Calculated properties

GFN1-xTB (tight binding) run on ordered TiS₀.₅Se₁.₅ (space group P3m1, trigonal) (remark: doubtful: it relaxed to a cell whose proportions differ from the given one's by over 8%) finished: lowest zone-centre optic mode frequency (negative when imaginary) = -35.36 cm-1
DFT-PBE run on ScCu₂GaO₄ (space group P2/m, monoclinic), on the lattice of ScCu2InO4 finished: lowest zone-centre optic mode frequency (negative when imaginary) = 56.94 cm-1
MACE-MPA-0 (machine-learned potential) run on Ba₄Cu₂O₃S₃ (space group Cm, monoclinic) finished: lowest zone-centre optic mode frequency (negative when imaginary) = 29.22 cm-1
DFT-PBE run on ordered Ge₀.₂₅Si₀.₇₅ (space group P4̄m2, tetragonal), -1% biaxial strain in the (100) plane finished: lowest zone-centre optic mode frequency (negative when imaginary) = 118.6 cm-1
PET-OMat-S (machine-learned potential) run on SnWTe8 (space group P422) finished: lowest zone-centre optic mode frequency (negative when imaginary) = 20.86 cm-1
DFT-PBE run on MoS₂, isolated sheet finished: lowest zone-centre optic mode frequency (negative when imaginary) = 276.9 cm-1
SevenNet-l3i5+D3(BJ) (machine-learned potential) run on HfSSe (space group P21/m), +1.6% uniaxial strain along [001] finished: lowest zone-centre optic mode frequency (negative when imaginary) = 57.18 cm-1
DFT-PBE run on RuNiGe₂ (space group P4/mmm, tetragonal), -1.5% biaxial strain in the (001) plane finished: lowest zone-centre optic mode frequency (negative when imaginary) = 93.32 cm-1
PET-OMat-S (machine-learned potential) run on Mg₂TiMnO₆ (space group P4/mmm, tetragonal) (remark: not the ground state) finished: lowest zone-centre optic mode frequency (negative when imaginary) = -236.1 cm-1
DFT-PBEsol run on As, isolated sheet finished: lowest zone-centre optic mode frequency (negative when imaginary) = 244.1 cm-1
DFT-PBE run on CsCl-type MgAg, -1.5% uniaxial strain along [110] finished: lowest zone-centre optic mode frequency (negative when imaginary) = 191.6 cm-1
DFT (LDA) run on SnSe, isolated sheet, +1.2% biaxial strain in its plane finished: lowest zone-centre optic mode frequency (negative when imaginary) = 39.86 cm-1
SevenNet-l3i5+D3(BJ) (machine-learned potential) run on InGaPAs (space group Pmm2), +2.4% uniaxial strain along [010], other dimensions held finished: lowest zone-centre optic mode frequency (negative when imaginary) = 80.69 cm-1
DFT-PBEsol run on WSSe, isolated sheet, -1% biaxial strain in its plane finished: lowest zone-centre optic mode frequency (negative when imaginary) = 203.3 cm-1
MACE-MPA-0 (machine-learned potential) run on Sr3HfTi2O9 (space group P-3m1) finished: lowest zone-centre optic mode frequency (negative when imaginary) = -45.68 cm-1
DFT-r2SCAN run on tetragonal ZrO₂, at 2.5 GPa finished: lowest zone-centre optic mode frequency (negative when imaginary) = 118.2 cm-1
PET-OMAD-S (machine-learned potential) run on YTaS₂ (space group R3̄m, rhombohedral) finished: lowest zone-centre optic mode frequency (negative when imaginary) = -52.20 cm-1
WC run on Sc₃TiN₄ (space group Pm3̄m, cubic) finished: lowest zone-centre optic mode frequency (negative when imaginary) = 239.0 cm-1
MACE-MPA-0 (machine-learned potential) run on CoAgCu₂ (space group P6/mmm, hexagonal) finished: lowest zone-centre optic mode frequency (negative when imaginary) = -71.09 cm-1
DFT-PBEsol run on ordered Rb₀.₅K₀.₅Au (space group Fm3̄m, cubic), at 1 GPa finished: lowest zone-centre optic mode frequency (negative when imaginary) = 36.49 cm-1
DFT-PBEsol run on ordered AlP₀.₈As₀.₂ (space group I4̄, tetragonal), -1% biaxial strain in the (001) plane finished: lowest zone-centre optic mode frequency (negative when imaginary) = 133.6 cm-1, ⟨ε∞⟩ = 8.555, orientationally averaged refractive index in the long-wavelength limit = 2.925
DFT (LDA) run on ordered Ge₀.₁₂₅Si₀.₈₇₅ (space group Pm, monoclinic), +4.5% shear strain between [010] and [100] finished: lowest zone-centre optic mode frequency (negative when imaginary) = 82.29 cm-1
MACE-MPA-0+D3(BJ) (machine-learned potential) run on Al₂NP (space group R3m, rhombohedral), +3.38% shear strain between [0001] and [1-100] finished: lowest zone-centre optic mode frequency (negative when imaginary) = 149.1 cm-1
PET-OMAD-S+D3(BJ) (machine-learned potential) run on CuBiCl₄ (space group C2/m, monoclinic) finished: lowest zone-centre optic mode frequency (negative when imaginary) = -86.26 cm-1
DFT-PBE run on wurtzite GaN, +2% biaxial strain in the (0001) plane finished: lowest zone-centre optic mode frequency (negative when imaginary) = 137.7 cm-1, ⟨ε∞⟩ = 6.219, orientationally averaged refractive index in the long-wavelength limit = 2.494; vs experiment: unstrained GaN (P63mc): refractive index = 2.5 (298 K); unstrained GaN (wurtzite, P63mc): electronic permittivity = 5.35 (high-frequency)
PET-MAD-S 1.6 (machine-learned potential) run on SnBiSbTe4, sheet finished: lowest zone-centre optic mode frequency (negative when imaginary) = 27.38 cm-1
PET-OMAD-S (machine-learned potential) run on InS, isolated sheet, -0.75% uniaxial strain in its plane, at right angles to a shortest lattice vector finished: lowest zone-centre optic mode frequency (negative when imaginary) = 31.62 cm-1
DFT-PBEsol run on ordered Rb₀.₅Li₀.₅Te (space group P6₃/mmc, hexagonal), at 1.5 GPa finished: lowest zone-centre optic mode frequency (negative when imaginary) = -37.01 cm-1
MACE-MPA-0 (machine-learned potential) run on Y₃AlO₆ (space group R3, rhombohedral) finished: lowest zone-centre optic mode frequency (negative when imaginary) = 149.9 cm-1
SevenNet-l3i5+D3(BJ) (machine-learned potential) run on Pb2ZnI6 (space group P3m1) finished: lowest zone-centre optic mode frequency (negative when imaginary) = 10.08 cm-1
Vashishta (force field) run on low cristobalite (SiO₂) finished: lowest zone-centre optic mode frequency (negative when imaginary) = 47.67 cm-1
PBE+D3(BJ) run on WSnS₄ (space group P6̄m2, hexagonal) finished: lowest zone-centre optic mode frequency (negative when imaginary) = 32.00 cm-1